Calculations on interstitial O near the interface of amorphous ZrO2 on amorphous Al2O3 (5.3 Å into the amorphous ZrO2 from interface 1, bonded to 3 Zr at charge +2, bonded to 3 Zr at charge -2) with r2SCAN meta-GGA (remark: one site in one model; not converged with the cell's size; its depth differs with its charge; the same calculation in HSE06 missed its lab check) yield an E_t − E_v (0/-2), a-ZrO2 of 1.19 eV.

Calculations on near-interfacial V_O defect containing 2 added H atoms, a-ZrO2 on a-SiO2 (in the amorphous ZrO2, 0.3 Å away from interface 1) with HSE06 hybrid DFT (remark: one site in one model; a metastable level; this method missed its lab check) yield an E_t − E_v (+1/0), a-ZrO2 of 1.92 eV.